According to r²SCAN, InLi2Zr (space group Fm-3m, No. 225) has a formation enthalpy of -0.11 eV per atom.
Measurements on ISSb (phase not stated) find a static permittivity of 2000 (273 K, at 100 kHz). According to r2SCAN+rVV10, ISSb (space group P3m1, No. 156) has a static dielectric constant ε_0 of 52.4.
According to r2SCAN+rVV10, BaMg5In2Te (space group I4/mmm) has a ρ_calc of 4.11 g cm⁻³, an E_hull (compound itself excluded from the hull) of 101 meV per atom, a cohesive energy (E_coh) of 2.58 eV per atom and a density of states at the Fermi level of 0.31 per eV per atom.
At the anisotropic Eliashberg theory in PBEsol level, MoReRh2 (space group P4/mmm, No. 123) shows a critical temperature within the anisotropic Migdal–Eliashberg formalism of 4.6 K.
At the r²SCAN level, Ba6B14O27 (space group C2) shows a ρ_calc of 3.61 g cm⁻³, an E_hull (compound itself excluded from the hull) of 31 meV per atom and a cohesive energy (E_coh) of 6.58 eV per atom.
According to LDA, Al2Sc (space group I41/amd, No. 141) has a volume per atom of 17.2 Å³ per atom.
At the r²SCAN level, Cu4Se3Tl (space group P4/mmm, No. 123) shows a volume per atom of 19.4 Å³ per atom.
According to r2SCAN+rVV10, LaAgSb2 (space group I4/mmm) has a formation enthalpy of -0.85 eV per atom.
At the r2SCAN, averaged at 300 K level, CuInGeSe4 (space group I-4) shows a ⟨m_h*⟩ of 0.88 mₑ.
At the r2SCAN+rVV10 level, LiSe3Sn2 (space group Cmcm, No. 63) shows a formation enthalpy of -0.69 eV per atom.
According to r2SCAN, from the Fermi surface, L12 Mn3Rh has a mean plasma frequency of 3.83 eV.
According to r2SCAN+D4, B2F7Ga (space group P1, No. 1) has a volume per atom of 13.6 Å³ per atom.